First-principles data

At the r2SCAN level, tetragonal NbNiRhPt (I-4m2) shows a Pt 5d electron count per atom (filled states) of 8.8 and a centre of gravity of the occupied Pt 5d states with respect to the Fermi energy of -4.08 eV.